crystal, symmetry, system, functional, remark, result
Si, -, "Liᵢ-Au_Si pair, charge 0, spin 1, about C3v symmetry, nucleus: Au with 4 Si at 2.36 to 2.45 Å and 1 Li at 2.48 Å, part of the defect and with the most spin", r2SCAN on HSE06 geometries, "transition-metal guests' couplings missed their lab check; the ground state is unsure; the orbital term is left out, and may be large", isotropic HFCC of gold-197 -30.6 MHz; b(¹⁹⁷Au) (A∥ = A_iso + 2b) -7.91 MHz
α-cristobalite SiO₂(101) with a single-silanol surface concentration of 4.9 × 10¹⁴ cm⁻², -, "reaction O-InMe(dmp)* + H2O → O-In(OH)(dmp)* + CH4 (co-reactant's ligand exchange; following O-H* + InMe2(dmp) → O-InMe(dmp)* + CH4; the grafted In is bonded to one O of the surface; dmp = 3-dimethylaminopropyl), 1.63 nm² cell", transition-state theory on rev-vdW-DF2//r2SCAN+rVV10, r2SCAN+rVV10 missed its lab check on barriers, "log10 reaction rate (s⁻¹ per free site, from the gas, 1 Torr, 100 °C) -5.9; log10 reaction rate (s⁻¹ per free site, from the gas, 1 Torr, 200 °C) -4.5; log10 reaction rate (s⁻¹ per free site, from the gas, 1 Torr, 300 °C) -3.5; log10 reaction rate (s⁻¹ per free site, from the gas, 1 Torr, 400 °C) -2.8; common logarithm of the rate coefficient in s⁻¹ for reaction from the adsorbed state at T = 100 °C -2.7; common logarithm of the rate coefficient in s⁻¹ for reaction from the adsorbed state at T = 200 °C 0.5"
the gas-phase dissociative ionization e⁻ + W(NtBu)2(NMe2) → W(NtBu)2 + NMe2⁺ (rearranged) + 2 e⁻, -, -, PBE0-D3(BJ)//ωB97X-D3(BJ), not checked against measurements, thermochemical threshold at 0 K 9.78 eV
hexagonal La₂O₃, "P3̄m1, No. 164", "Sr_La-N_O pair, charge +3, spin 1/2, on the O site with 4 La at a mean 2.39 Å, about C1 symmetry", PBEsol on HSE06 geometries, -, total spin-up minus spin-down population of the La atoms 0.04 electrons; total spin-up minus spin-down population of the N atoms 0.52 electrons; total spin-up minus spin-down population of the O atoms 0.44 electrons; total spin-up minus spin-down population of the Sr atoms 0.00 electrons
uncovered Mo(110) substrate, -, "one impact of a neutral 35 eV Ar atom, incident along the normal, aimed at a point 0.1 Å from the middle of the widest gap between the top atoms, on a line that passes 1.56 Å from Mo at the top and 1.72 Å from Mo at the top, slab at 0 K, depths below the host's highest atom, negative above it", r2SCAN molecular dynamics, "one trajectory, not a mean", depth coordinate of the projectile at time 1 fs -3.92 Å; depth coordinate of the projectile at time 6 fs -3.27 Å; depth coordinate of the projectile at time 11 fs -2.62 Å; depth coordinate of the projectile at time 16.1 fs -1.97 Å; depth coordinate of the projectile at time 21.3 fs -1.32 Å; depth coordinate of the projectile at time 27.1 fs -0.69 Å
monoclinic HfO₂, "P2₁/c, No. 14", "Sr_Hf-C_O pair, charge -1, spin 1/2, on the O site with 3 Hf at a mean 2.08 Å, about C1 symmetry, nucleus: Hf with 7 O at 2.05 to 2.21 Å, 3.04 Å from the atom with the most spin", DD-PBE0 on HSE06 geometries, -, Voronoi spin population of the atom 0.009 electrons
"InGaZnO₄ (amorphous, quench rate = 270 K/ps)", -, "O atom (of a hydroxyl; neighbours Ga at 1.93 Å (which has 4 O), In at 2.35 Å (6 O); H at 0.975 Å; 0.97 Å from the defect) at interstitial H (charge +1; as a hydroxyl; nearest metals Ga at 2.4 Å, In at 2.6 Å, In at 2.8 Å, Zn at 2.9 Å and Ga at 3.1 Å)", r2SCAN with a full core hole, such values missed their lab check; a learned potential made the glass, "ΔE_onset (O K-edge XAS, relative to the same atom without the defect) 2.07 eV; shift of the intensity-weighted mean energy of the O K-edge absorption vs. the same atom with the defect absent 1.16 eV"
H-containing P_Si complex near the interface of HfO₂/SiO₂ on Si₀.₇₅Ge₀.₂₅(001) coherently strained to Si, -, "7.3 Å into the Si0.75Ge0.25 from interface 1, the upper (001) face of Si0.75Ge0.25 against SiO2", hybrid DFT (HSE06), one site in one model, "net magnetic moment (spin only) in charge state +1 1 μ_B; Hirshfeld spin moment of the P atom carrying the most spin, charge state +1 0.33 μ_B"
bare ZnS(110) of the F4̄3m zinc-blende polymorph, -, "etch step SF6(g) → F and SF5, at the surface (SF6 breaking its S-F bond), 1.22 nm² cell", r2SCAN+rVV10, not checked against measurements, "E_ads of the reactant prior to reaction (more negative = stronger binding) -0.32 eV; reaction energy relative to the separated reactants, at the most favorable site found 0.74 eV"
clean (110)-oriented GaAs surface, -, "surface As atom (bonded to 3 Ga, and to Cl of the adsorbate; 0.4 Å below the adsorbate-free surface's top heavy atom) beside reacted Cl2 (split into Cl (on As) and Cl (on Ga)), coverage 0.74 per nm²", HSE06 ΔSCF on r2SCAN+rVV10 geometries, "its lab check passed, but had no case like this; its calibration, in a metal, may not carry over; other products may be lower", "As 3d5/2 binding energy (referenced to the vacuum level of the adsorbate-free surface, calibrated to one measured line) 46.97 eV"
Nb_6 adsorbed on pristine β-Si₃N₄(0001), -, "lowest form found, unreacted with the surface", r2SCAN+rVV10, "this method missed its lab check; an atom lies within the surface; the surface is metastable, as it has a lower form", "excess energy per atom relative to the bulk metal 0.37 eV; binding energy per atom relative to free atoms (positive = bound) 6.39 eV; fragmentation energy, N → 4 + 2 atoms, both fragments adsorbed -1.43 eV; fragmentation energy, N → 3 + 3 atoms, both fragments adsorbed -0.71 eV"
"(100) face of Si₀.₅Ge₀.₅, 2×1 reconstructed and covered with one hydrogen per dimer atom, after gaining 1.6 HF units per square nanometer", -, "recoil ejection of H from the surface, kick along the outward normal to the H atom, which has 1 H-Ge bond to the surface and is outermost, 1.22 nm² cell at 0 K", r2SCAN molecular dynamics, not checked against measurements, Eth for recoil ejection 3.24 eV; threshold recoil energy as a multiple of the removal energy without relaxation 1.02
4H-SiC slab with SiO₂-covered polar surfaces, -, C atom (bonded to 3 Si at 1.88 to 1.90 Å and 1 P at 1.89 Å; bonded to the added P; 1.4 Å into the 4H-SiC from the interface at the Si face (0001) of 4H-SiC) at a Si dangling bond (backed by three C) with P in place of the Si (charge 0; 0.6 Å into the 4H-SiC from the interface at the Si face (0001) of 4H-SiC) in a stack, r2SCAN ΔSCF on HSE06 geometries, atoms' shifts narrowly missed their lab check; one small model of the interface, "EB(C 1s, with defect) − EB(C 1s, same atom without defect) 0.36 eV"
ordered Ga₀.₈₇₅Al₀.₁₂₅As, "F4̄3m, No. 216", "K_Ga center, an ordered alloy, on the 24g site with 4 As neighbours at a mean 2.46 Å", hybrid DFT (HSE06), "spin-orbit coupling matters here, and is left out", trap level Et − Ev (0/-) 0.54 eV; trap depth Ec − Et (0/-) 0.95 eV; trap level Et − Ev (-/2-) 0.80 eV; trap depth Ec − Et (-/2-) 0.69 eV
hydroxylated α-Al₂O₃(0001) surface with 15.3 bridging OH groups per nm², -, "surface O atom (bonded to H and 2 Al, and to Co of the adsorbate; donating an H bond to O; 0.1 Å above the adsorbate-free surface's top heavy atom; one of 2 alike) beside the adsorbed product of the step O-H* + CoCp2 → O-Co(C5H5)* + CpH, coverage 0.73 per nm²", HSE06 ΔSCF on r2SCAN+rVV10 geometries, "its lab check passed, but had no case like this; the program warned about the relaxation's electronic state; the product may have lower forms", "O 1s binding energy (referenced to the vacuum level of the adsorbate-free surface, calibrated to one measured line) 535.56 eV; O 1s core-level shift with respect to the substrate line 1.40 eV"
amorphous In-Ga-Zn oxide (In:Ga:Zn = 3:1:2), -, "O atom (bonded to 3 In and 1 Zn; 2.75 Å from the defect) at an O vacancy holding two H (charge 0; as two H on metals; the missing O was bonded to 4 In; nearest metals In at 2.1 Å, In at 2.2 Å, In at 2.5 Å, In at 2.5 Å and Ga at 3.6 Å)", HSE06 on r2SCAN geometries, such values missed their lab check; a learned potential made the glass, ¹⁷O quadrupole coupling C_Q (eQV_zz/h) -2.07 MHz
antipolar orthorhombic (Pbca) HfO2 with Mg on 6.25% of the cation sites and W on 6.25% of the cation sites, -, "stress-free, one quasi-random Hf28Mg2W2O64 cell", HSE06 on r2SCAN+rVV10 geometries, not checked against measurements, theoretical bandgap (counting any defect levels) 3.95 eV
amorphous In-Zn-O with In:Zn = 1:2, -, "O atom (bonded to 2 In and 2 Zn; to 2 In and 3 Zn without the defect; 2.95 Å from the defect) at interstitial H (charge +1; as a hydroxyl; nearest metals Zn at 2.2 Å, In at 2.5 Å, In at 2.7 Å, Zn at 2.8 Å and Zn at 2.9 Å)", DFT (r2SCAN), "not checked against measurements; a learned potential made the glass; without the cell's charged background, about 0.2 eV higher per unit of positive charge; with the core hole its sign may differ", "O 1s binding energy shift without final-state effects, relative to the O average in the defect-free film -0.13 eV; initial-state O 1s core-level shift (CLS) from the same atom's binding energy in the pristine structure -0.02 eV"
W, "Im3̄m, No. 229", Hf_W center, DFT (r2SCAN), -, q_Bader(Hf) 1.30 e; magnetic moment on the Hf atom 0 μ_B; Ω_rel 3.9 Å3; shortest Hf-W interatomic distance 2.79 Å
C in place of O close to the boundary between an amorphous Al₂O₃ film and the underlying bixbyite-structure In₂O₃(001), -, 6.2 Å into the bixbyite In2O3 from interface 1, DFT (r2SCAN), one site in one model; a nearby site is lower; a lower state of another sort isn't counted; includes a wider rearrangement of the stack; an unsure charge correction; the same calculation in HSE06 missed its lab check, ε(+4/+2) above EV of bixbyite In₂O₃ 1.62 eV
the reaction Al(N(CH3)2)2(iPr-amd)* → Al(N(CH3)2)2* + iPr-amd* on Al/Cu-terminated η2-CuAl(001) (axes b < c < a), -, "iPr-amd: N,N'-diisopropylacetamidinate", optB88-vdW//rev-vdW-DF2, this method puts whole depositions too far uphill, ΔrE for separately adsorbed species -0.76 eV
amorphous In-Ga-Zn-O (In:Ga:Zn = 1:4:1), -, "O atom (neighbours Ga at 1.85 Å (which has 4 O), Zn at 1.97 Å (4 O), Ga at 2.09 Å (5 O), In at 2.21 Å (5 O)), defect-free, quenched sample 5, 1 eV broadening, energy scale calibrated to ZnO's measured peak", r2SCAN with a full core hole, such values missed their lab check; a learned potential made the glass, "O K-edge onset energy (σ = 0.25 Mb) 532.80 eV; spectral centroid Ec of the oxygen K-edge absorption in the range 528 to 548 eV 538.76 eV; X-ray absorption peak energy Ep (O K edge, 1st of 3 peaks) 535.2 eV; O K-edge XAS peak position (peak 2 of 3) 539.8 eV; energy of the 3rd of 3 peaks in the O K-edge XAS spectrum 546.1 eV"
polar orthorhombic HfO₂ with Ti substituting for 6.25% of the cations, -, "(111) film at -2% biaxial strain, one quasi-random Hf30Ti2O64 cell, uniform polarization reversal through the tetragonal structure", r2SCAN+rVV10, -, volume per cation at the transition state 32.92 Å3; theoretical bandgap (at the transition state) 3.47 eV
"InP (110) surface, bare before adsorption, with 12.2 × 10¹⁴ Br atoms/cm² adsorbed", -, 1.47 nm² cell, r2SCAN+rVV10, "a rebuilt layer, which a real surface needn't reach", mean Bader charge of added Br bonded to 1 In -0.50 e; mean Br-In bond distance for added Br coordinated to 1 In 2.490 Å
"initially bare Nb(110), after adsorbing 6.5 S per nm²", -, 0.92 nm² cell, r2SCAN+rVV10, from a provisional projection, "⟨ICOHP⟩ of intact Nb–Nb back bonds, before modification, surface Nb sites taking up 2 added S -2.13 eV; final-state average ICOHP of the unbroken back bonds to Nb of surface Nb atoms having 2 added S neighbors -1.80 eV"
ordered Hf₀.₅Zr₀.₅O₂, "Pc, No. 7", "Si_Hf-N_O pair, polar orthorhombic phase, Hf and Zr in alternate (001) planes, charge +2, spin 1/2, on the O site with 2 Hf and 2 Zr at a mean 2.19 Å, about C1 symmetry, nucleus: O with 1 Hf at 2.07 Å and 2 Zr at 2.11 to 2.18 Å, 2.51 Å from the atom with the most spin", hybrid DFT (HSE06), -, smallest-magnitude principal value of the ¹⁷O hyperfine tensor -16.0 MHz; oxygen-17 hyperfine interaction tensor eigenvalue with the middle absolute value -16.1 MHz; ¹⁷O principal hyperfine coupling constant (largest in magnitude) -45.7 MHz; core contribution to the ¹⁷O Fermi contact term 7.99 MHz
shorted capacitor of polar (Pca21) Hf0.5Zr0.5O2 (001) on Ti-ended TiN(111) and under Au(111), -, "8 cation planes thick, ordered alloy, rock-salt TiN and fcc Au strained to fit the film, abrupt single-domain model, polarization counted from cubic fluorite, polarized away from the top interface, at the interface that the polarization points toward", r2SCAN+rVV10, not checked against measurements; the film became distorted at an interface; the film reconstructed here, distance along the interface normal from the film's last cations to the 1st electrode layer 2.66 Å; rumpling of the electrode's first atomic plane 0.16 Å; area-normalized Bader charge of the adjacent half-electrode 5.98 e/nm²; average Bader charge per O atom in the film's outermost O layer -1.42 e; signed distance from the film's outermost cation plane to its outermost oxygen atom (outward positive) 1.57 Å
Se-substituted polar orthorhombic Hf₀.₅Zr₀.₅O₂ (Pca2_1) with Se on 1.56% of the anion sites, -, "stress-free, one quasi-random Hf16Zr16O63Se cell", r2SCAN+rVV10, -, average effective coordination number of Hf 6.7; mean interatomic distance from Hf to its bonded neighbors 2.137 Å; average effective coordination number of Zr 6.6; mean interatomic distance from Zr to its bonded neighbors 2.149 Å; average effective coordination number of O 3.4; mean interatomic distance from O to its bonded neighbors 2.141 Å
RhCl(PF₃)₂(ads) → RhCl(PF₃)(ads) + PF₃(ads) on Rh(211), -, -, harmonic transition-state theory on RPBE//rev-vdW-DF2, "it probably has a faster way to split; no saddle, as the path falls straight to the products", "log10 of the reverse rate coefficient in s⁻¹ per surface site at 300 °C, for unit coverages of the reacting species 2.9; log10 of the reactive sticking coefficient at 300 °C 0.0"
Ti(N(CH3)2)2Cp adsorbed on Si/Ti-terminated C54-TiSi2(131) (axes a < b < c), -, -, rev-vdW-DF2, this method missed its lab check, "formation energy referenced to solid Ti and gas-phase CH₄, NH₃ and H₂ 4.44 eV"
Hf₀.₂₅Zr₀.₇₅O₂:Al (6.25 cat%) in the monoclinic P21/c phase with compensating V_O on 1.56% of sites, -, "stress-free, one quasi-random Zr23Hf7Al2O63 cell", DFT (r2SCAN), -, "average clamped static dielectric constant 18.8; smallest principal component of the clamped static dielectric tensor 15.9; ε2^S (static, ε1^S ≤ ε2^S ≤ ε3^S, principal values) 19.3; largest principal static εr at constant strain 21.3"
C on O's site with added H near the interface of amorphous HfO2 on amorphous InGaZnO4, -, 1.0 Å into the amorphous InGaZnO4 from interface 2, DFT (r2SCAN), one site in one model; includes a wider rearrangement of the stack; not checked against measurements, "binding energy of H relative to a free H atom (positive if bound), charge state +3 before and after binding 3.42 eV; binding energy of H relative to a free H atom (positive if bound), charge state +2 before and after binding 2.74 eV; binding energy of H relative to a free H atom (positive if bound), charge state +1 before and after binding 3.53 eV"